Simulation summary

[AM05] LiPtSi [F-43m], +3% (001) biaxial strain, out-of-plane dimension fixed: electronic density of states near the Fermi level (within about 0.2 eV) = 0.459 states/eV per atom, Fermi velocity averaged over the Fermi surface = 8.007 10⁵ m/s, ΔE vs. the undeformed cell = 19.02 meV atom⁻¹, mean in-plane stress (negative in compression) = 6.231 GPa